Computed values

reaction Mo((CH3)3CNH)((CH3)3CN)N* → Mo((CH3)3CN)N* + (CH3)3CNH* on Mo/N-terminated β-Mo2N(001)
functional: rev-vdW-DF2
Mo-N distance in the transition state (breaking bond): 3.05 Å
magnitude of the transition state's imaginary frequency (rigid slab): 95 cm-1
net Bader charge on the adsorbate in the transition state: -1.27 e
zero-point correction to the forward barrier: -0.03 eV